{"formula": "MoO2Cl2 adsorbed on Si-terminated Mo3Si(110) precovered with 11.8 O per nm²", "case": "1.35 nm² cell", "xc": "rev-vdW-DF2", "remark": "the surface itself rearranges; the layer rearranges into a higher form than its reference, and a lower one may exist; it may split as it lands; the layer has a lower arrangement that the search missed", "longest Mo–O bond in the adsorbed species [Å]": 2.11}
{"formula": "diamond(100)-(2×1), with one H on each dimer atom, after replacing 7.9 H per nm² by Br", "case": "removal of one surface atom as CBr(g), 1.01 nm² cell", "xc": "r²SCAN+rVV10", "remark": "not checked against measurements; an upper bound", "lowest-energy removal cost among the sites examined, any ligands taken off the surface [eV]": 9.05}
{"formula": "substitutionally doped 2H-WSe2 (P63/mmc, F on Se, site fraction 6.25%, N_F = 2.0×10²¹ cm⁻³)", "case": "bulk layered crystal, periodic array of neutral dopants, at the undoped r2SCAN+rVV10 lattice, a competing form, site symmetry 3m", "xc": "r²SCAN+rVV10", "remark": "not checked against measurements", "energy relative to the preferred form with site symmetry m [eV]": 0.24, "average distance from F to its nearest neighbors [Å]": 2.317, "off-site displacement of the fluorine atom [Å]": 0.32, "total magnetization per dopant atom [μB]": 1}
{"formula": "gas-phase oxidative addition MoCp2 + N2H4 → Mo(NH2)2Cp2", "xc": "PBE0-D3(BJ)//ωB97X-D3(BJ)", "remark": "the same calculation in ωB97M-V missed its lab check on transition metals' reaction enthalpies", "H(products) − H(reactants) at 298 K [kJ/mol]": -153.1}
{"formula": "one H atom captured in an O vacancy in a-InWZnO_x (In:W:Zn = 3:1:2)", "case": "mean over sites", "xc": "hybrid DFT (HSE06)", "remark": "a learned potential made the glass; not checked against measurements; the RPA puts such levels lower in energy; single trapped electrons weren't searched, and may be lower in hybrids; at some sites another trap is over 1 eV lower", "(+/−) charge transition level below the CBM [eV]": -0.15, "energy of the conduction band minimum relative to the (+1/-1) transition level, after any downhill hop at each charge [eV]": -0.35}
{"formula": "amorphous In-Zn oxide (In:Zn = 1:1)", "case": "In atom (bonded to 5 O at 2.05 to 2.31 Å), defect-free, quenched sample 5", "xc": "DFT (r2SCAN)", "remark": "such values missed their lab check, which had only other elements; a learned potential made the glass", "quadrupole coupling constant C_Q of ¹¹⁵In [MHz]": 105, "quadrupolar asymmetry parameter ηQ": 0.81}
{"formula": "zinc-blende gallium(III) arsenide", "case": "Ga_As–Li_i complex, charge -1, C3v symmetry", "xc": "PBEsol at r²SCAN's lattice", "smallest bond length r(Li–Ga) at the defect centre (64-site cell, one-point Brillouin-zone sampling) [Å]": 2.443}
{"formula": "wurtzite AlN", "sg": "P63mc", "case": "Mg on Al's site next to interstitial H, charge +1, spin 1/2, about Cs symmetry, nucleus: N with 4 Al at 1.88 to 1.90 Å, 2.93 Å from the atom with the most spin", "xc": "DD-PBE0 on HSE06 geometries", "isotropic part of the nitrogen-14 hyperfine tensor [MHz]": 2.39, "dipolar hyperfine coupling T of ¹⁴N (A∥ = A_iso + 2T) [MHz]": 3.57, "¹⁴N quadrupole coupling constant e²qQ/h [MHz]": 0.46, "N↑ − N↓ in the atom's Voronoi cell [electrons]": 0.064}
{"formula": "AlN, layered hexagonal, buckling suppressed by constraint, cation-site dopants Li (16.7%) and P (16.7%)", "case": "stress-free, one quasi-random Al32Li8P8N48 cell", "xc": "HSE06 on r²SCAN+rVV10 geometries", "remark": "not checked against measurements", "highest occupied level relative to that of the wurtzite phase, aligned at the anions [eV]": -0.05, "CBM offset from the wurtzite phase with alignment at the anions [eV]": 0.18}
{"formula": "MgO", "sg": "Fm-3m", "case": "Sc on Mg's site next to interstitial H, charge 0, C3v symmetry, atom: the defect's H, with 1 Sc, 3 Mg and 4 O as neighbours", "xc": "DFT (r2SCAN)", "Einstein wavenumber ν̃_E in the stiffest direction with the remaining atoms held fixed [cm-1]": 1936, "middle principal Einstein frequency of the atom with the rest of the lattice held fixed [cm-1]": 1574, "Einstein wavenumber along the softest principal axis (all other atoms fixed) [cm-1]": 1573}
{"formula": "CH3C(CH)C(CH2)CH3 adsorbate on the Al/Ru-terminated RuAl(110) facet", "xc": "optB88-vdW//rev-vdW-DF2", "remark": "the same calculation in rev-vdW-DF2 missed its lab check", "energy of formation from CH4(g) and H2(g) [eV]": 4.26}
{"formula": "reaction of adsorbed CH3CH2OH with adsorbed Cl to give adsorbed CH3CH2O and adsorbed HCl on Ru(0001) pre-covered with 5.9 Cl atoms per nm²", "case": "1.02 nm² cell", "xc": "optB88-vdW//rev-vdW-DF2", "remark": "not checked against measurements", "ΔE_rxn (species adsorbed separately) [eV]": 1.01}
{"formula": "[Ba(C4H4O6)(OH)(H2O)5]⁻ in aqueous solution", "case": "distorted dodecahedral, singlet, ligand bound by 2 carboxyl O, protonated at alcohol O ×2; ligand, in any protonation state: L-tartrate", "xc": "B3LYP-D4/C-PCM with no outer waters", "O–H distance for the bond involving the most positive hydrogen atom [Å]": 0.970, "zero-point energy [kJ/mol]": 576.5, "coordination number of barium": 8}
{"formula": "orthorhombic perovskite lead zirconium oxide", "sg": "No. 55", "case": "Fe_Zr defect", "xc": "hybrid DFT (HSE06)", "remark": "this method missed its lab check on levels", "E_ZPL (hole capture, initial charge -2) [eV]": 2.49, "lattice reorganization energy λ (h⁺ capture, initial q = -2) [eV]": 1.05, "average phonon energy ⟨ħω⟩ for hole trapping at a defect of charge -2 [meV]": 66, "lower bound on the Huang–Rhys factor S for hole capture in charge state -2": 15.9, "classical nonradiative hole-trapping barrier (defect charge -2 before capture) [eV]": 0.49, "PL peak position for radiative hole capture by the -2 charge state [eV]": 1.44}
{"formula": "Mo3Al", "sg": "Pm-3n", "case": "Sc on Al's site", "xc": "DFT (r2SCAN)", "remark": "not checked against measurements", "defect formation energy of dissolved Sc, chemical potentials fixed by bulk Sc and bulk Al [eV]": 1.86}
{"formula": "GaSb (gallium antimonide)", "sg": "No. 216", "case": "V_Ga at the Ga core of the 30° Shockley partial dislocation, Burgers vector 1/6⟨112⟩, line along ⟨110⟩, glide plane (111), core structure: glide set, with its core atoms paired along the line, one defect per 17.3 Å of line", "xc": "DFT (r2SCAN)", "remark": "this method missed its lab check in Si", "defect–dislocation binding energy for q = 0, positive for attraction [eV]": 1.07}
{"formula": "the reaction CH3OH* → CH3* + OH* on Mo(110) precovered with 8.0 O per nm²", "case": "1.12 nm² cell", "xc": "harmonic transition-state theory on RPBE//rev-vdW-DF2", "log₁₀ of the forward rate constant kf (s⁻¹) at 200 °C": 2.6, "log₁₀ of the forward rate constant kf (s⁻¹) at 300 °C": 4.6, "log₁₀ of the forward rate constant kf (s⁻¹) at 400 °C": 6.1, "log10 kb (s⁻¹ per site, unit coverages) at 300 °C": -3.4}
{"formula": "clean Ir(111)", "case": "ordered monolayer of the phosphonic acid C12H24F3O3P (R-PO(OH)2 → RPO3H* + ½ H2, R = 12,12,12-trifluorododecyl), 4.49 molecules per nm², 2 per cell", "xc": "rev-vdW-DF2", "n(gauche) for the tail bonds [per cell]": 0, "average number of molecule–surface bonds [per molecule]": 2, "average O–Ir bond length (molecule–surface) [Å]": 2.16}
{"formula": "amorphous oxide of In and Ga in the atomic ratio 1:1", "case": "O atom (bonded to 2 In and 1 Ga at 1.82 to 2.23 Å), defect-free, quenched sample 7", "xc": "DFT (r2SCAN)", "remark": "such values missed their lab check; a learned potential made the glass; the sign means little, as η is near 1", "¹⁷O quadrupole coupling C_Q (eQV_zz/h) [MHz]": -5.23, "quadrupolar asymmetry parameter ηQ": 0.94}
{"formula": "4H-silicon carbide", "case": "Al_Si–Si_C complex, 4H polytype, charge 0, spin 1/2, on the quasi-cubic site of C and the quasi-cubic site of Si, about C3v symmetry, nucleus: Si with 3 Si at 2.16 to 2.17 Å and 1 Al at 2.36 Å, part of the defect and with the most spin", "xc": "DD-PBE0 on HSE06 geometries", "remark": "the isotropic part lacks core polarization", "isotropic HFCC of ²⁹Si [MHz]": -126, "²⁹Si anisotropic hyperfine parameter b (with A∥ = a + 2b) [MHz]": -59.9}
{"formula": "single interstitial Ti atom in a-Al2O3", "case": "charge +4, Fermi level at mid-gap, mean over cells' lowest sites", "xc": "DFT (r2SCAN)", "remark": "not checked against measurements; a learned potential made the glass", "dissolution energy relative to bulk Ti [eV]": -0.45, "E_sol (ref. free Ti atom) [eV]": -5.09}
{"formula": "4H-SiC (P63mc) with N on 0.781% of the Si sites (3.8×10²⁰ cm⁻³)", "case": "periodic array of neutral dopants, site beside 4 C (quasi-cubic), at the undoped r2SCAN lattice, site symmetry m, no spin-orbit coupling", "xc": "LAK on r²SCAN geometries", "remark": "not checked against measurements; another form is close in energy, and other methods may prefer it", "electron–dopant scattering potential (rms matrix element × cell volume) for states 1.18 Å⁻¹ apart and 0.00 eV from the band edge [eV Å³]": 60}
{"formula": "Si/Sn co-doped tetragonal HfO2 (P42/nmc) with 3.12% Si and 3.12% Sn on the cation sites", "case": "stress-free, one quasi-random Hf30SiSnO64 cell", "xc": "HSE06 on r²SCAN+rVV10 geometries", "remark": "not checked against measurements; the tetragonal cell is distorted, and is tetragonal only on average", "computed bandgap (counting any defect levels) [eV]": 5.78}
{"formula": "theta-aluminium oxide", "sg": "No. 12", "case": "Ga_Al–Mg_Al complex, charge +1, spin 1, on the Al site with 4 O at a mean 1.77 Å and the Al site with 6 O at a mean 1.93 Å, about C1 symmetry, nucleus: Mg with 6 O at 1.94 to 2.12 Å, part of the defect, 2.12 Å from the atom with the most spin", "xc": "r²SCAN on HSE06 geometries", "remark": "the isotropic part lacks core polarization", "²⁵Mg isotropic hyperfine coupling constant [MHz]": 1.63, "axial component b of the ²⁵Mg hyperfine tensor (A∥ = A_iso + 2b) [MHz]": 0.07}
{"formula": "Ti(N(CH3)2)4 adsorbed on Si-terminated C54-TiSi2(111) precovered with 7.7 CH3 per nm²", "case": "1.82 nm² cell", "xc": "r²SCAN+rVV10//rev-vdW-DF2", "remark": "the same calculation in rev-vdW-DF2 missed its lab check on clean surfaces; the surface itself rearranges", "adsorption energy E_ads (negative = bound) [eV]": -0.62}
{"formula": "hexagonal lanthanum(III) oxide", "sg": "No. 164", "case": "Ge_La–H_i complex, charge +1, spin 1/2, about Cs symmetry, nucleus: O with 1 Ge at 1.88 Å and 3 La at 2.52 to 2.60 Å, 1.88 Å from the atom with the most spin", "xc": "r²SCAN on HSE06 geometries", "remark": "this charge is never the stable one", "¹⁷O NQCC [MHz]": -4.75, "N↑ − N↓ in the atom's Voronoi cell [electrons]": 0.121}
{"formula": "bixbyite In2O3", "sg": "Ia-3", "case": "Ga on In's site next to N on O's site, charge +2, spin 1/2, on the In site with 6 O at a mean 2.19 Å, about C1 symmetry, nucleus: In with 5 O at 2.10 to 2.17 Å, 3.04 Å from the atom with the most spin", "xc": "hybrid DFT (HSE06)", "CQ(¹¹⁵In) [MHz]": 328, "electric field gradient asymmetry parameter": 0.17, "N↑ − N↓ in the atom's Voronoi cell [electrons]": 0.010, "s-orbital spin population in the atom's PAW sphere [electrons]": -0.001, "p-orbital spin population in the atom's PAW sphere [electrons]": 0.002, "d-orbital spin population in the atom's PAW sphere [electrons]": 0.003}
{"formula": "InGaZnO4 quenched into the amorphous state at 3 K ps⁻¹", "case": "Ga atom (bonded to 4 O; 2.89 Å from the defect) at an O vacancy holding one H (charge -1; as H on metal; the missing O was bonded to 1 In, 1 Ga and 1 Zn; nearest metals Ga at 1.6 Å, In at 1.9 Å, Zn at 1.9 Å, Ga at 3.2 Å and In at 3.5 Å)", "xc": "DFT (r2SCAN)", "remark": "not checked against measurements; a learned potential made the glass; metals trap two of the electrons, and in HSE06 such forms are almost never as stable as charge +1; includes a lasting rearrangement of the glass; without the cell's charged background, about 0.2 eV higher per unit of positive charge; with the core hole its sign may differ", "initial-state gallium 1s core-electron binding energy minus its mean value in the film without defects [eV]": 0.36, "defect-induced initial-state shift in the Ga 1s binding energy of the same atom [eV]": -0.07}
{"formula": "wurtzite-structure GaN containing 8.33 at.% zinc and 8.33 at.% germanium relative to total cations", "case": "stress-free, one quasi-random Ga40Zn4Ge4N48 cell", "xc": "HSE06 on r²SCAN+rVV10 geometries", "remark": "this method missed its lab check", "computed bandgap (counting any defect levels) [eV]": 2.66}
{"formula": "bare rutile-phase TiO2 (110) substrate", "case": "O atom (in CHO2; bonded to C, and to Ti of the surface; one of 2 alike) of reacted HCOOH (split into CHO2 (on Ti) and H (on O)), coverage 0.87 per nm²", "xc": "HSE06 ΔSCF on r²SCAN+rVV10 geometries", "remark": "other products may be lower", "binding energy Eb of the oxygen 1s level with respect to the vacuum level of the surface without adsorbates (calibrated to one measured line) [eV]": 538.12, "binding energy offset of the oxygen 1s photoemission peak from the substrate's own peak [eV]": 1.98}
{"formula": "reaction AlH3(N(CH3)3)* → AlH2(N(CH3)3)* + H* on Al-terminated Al3Ti(110) precovered with 3.6 N(CH3)2 per nm²", "case": "1.4 nm² cell", "xc": "harmonic transition-state theory on r²SCAN+rVV10//rev-vdW-DF2", "remark": "the same calculation in rev-vdW-DF2 missed its lab check on clean surfaces' barriers; the layer rearranges into a higher form than its reference, and a lower one may exist; any barrier to entering the layer is left out; may be too fast, as any rise to the separated fragments isn't counted", "log10 of the reactive sticking coefficient at 300 °C, neglecting site blocking by the layer": -2.0}
{"formula": "gaseous MnCp(OH)", "case": "name: (cyclopentadienyl)(hydroxo)manganese", "xc": "binary-encounter-Bethe (BEB) theory on G0W0 levels//ωB97X-D3(BJ)", "remark": "not checked against measurements", "σ_max (total electron-impact ionization) [Å²]": 17.6, "E(σ_max) for electron-impact ionization [eV]": 80}